crystal & symmetry & system & functional & remark & result & measured \\
\hline
orthorhombic ordered In0.5Al0.5N & Pmc21 & - & LAK & - & calculated minimum direct band gap 2.010 eV & In0.5Al0.5N (alloy, wurtzite, P63mc): optical gap 2.56 eV (film, sputtered on sapphire, degenerate n-type 10^20-10^21 cm-3, Burstein-Moss shifted) \\
tetragonal ReNCl4 (rhenium nitride tetrachloride) & I4 & under uniaxial strain of +1.6% in the [001] direction & rev-vdW-DF2 & - & strain energy per atom 0.985 meV atom⁻¹; uniaxial stress (tension positive) 0.934 GPa & - \\
rhombohedral ordered Si3.5Ge0.5C3 & R3m & P = 4 GPa & GFN1-xTB (tight binding) & - & DOS within ~0.4 eV of E_F 0.195 states/eV per atom & - \\
monoclinic AgF6Na5 & P2/m & under uniaxial strain of +1.6% in the [100] direction & PBE+D3 & - & m_e* 0.69 m_e & - \\
tetragonal AlAsGa2N4 & P-4m2 & - & PET-OMAD-S (machine-learned potential) & - & formation energy per atom -0.32 eV atom⁻¹ & - \\
rutile titanium dioxide & - & - & PET-MAD-S 1.6 (machine-learned potential) & without LO-TO splitting & top zone-centre optical mode 780 1/cm & highest zone-centre phonon 826 cm⁻¹ (rutile, Raman-active B2g mode) \\
monoclinic O5PSb & Cc & same cell size and shape as AsPO5 & PBE & - & calculated minimum direct band gap 1.769 eV & - \\
trigonal MoS7SeTa3 & P3m1 & - & r2SCAN+D3(BJ) & - & ρ 6.715 g cm⁻³; nearest-neighbor distance averaged over all atoms 2.461 Å; lattice constant a 3.302 Å; c-axis lattice parameter 24.68 Å; mean bond length between the Ta site and its 6 nearest neighbours 2.462 Å & - \\